Computed values

formula  symmetry  system  theory  result
LiFeP  P4/nmm  Se substituting for P, 1 in 8  PBE  density of electronic states g(E) within roughly 0.4 eV on either side of the Fermi level 0.469 states/eV per atom
SnIn3Au2  R3m  substitutional arsenic on the tin site (AsSn), 1 out of 4  r2SCAN  density of electronic states g(E) within roughly 0.4 eV on either side of the Fermi level 0.338 states/eV per atom
Y2GeI2  R-3m  two-dimensional structure, 1L  LDA  CBM depth below vacuum 4.65 eV
Sn2CGe  R3m  neutral Ge vacancy, 28-atom cell  r2SCAN  density of electronic states g(E) within roughly 0.4 eV on either side of the Fermi level 0.174 states/eV per atom
WMo3  R-3m  (0001) surface, 4.6 Å film  PBE  average nearest-neighbor distance ⟨d_NN⟩ 2.479 angstrom; z_max − z_min of the slab's atomic positions 3.158 angstrom; shortest interatomic contact 2.417 angstrom
SnGe4Si  C2  neutral lithium interstitial defect (Li(i)), 24-atom supercell  PBE  theoretical electronic gap between occupied and empty levels 0.000 eV; theoretical maximum gap around the Fermi energy 0.233 eV
ordered Sn0.2Si0.3Ge0.5  C2  -  WC  direction-averaged hole mass m_h (harmonic mean) 0.083 m_e
GdCuAs2  P4/nmm  (100) surface, 7.9 Å film  PBE  net spin moment 1.74 μB per atom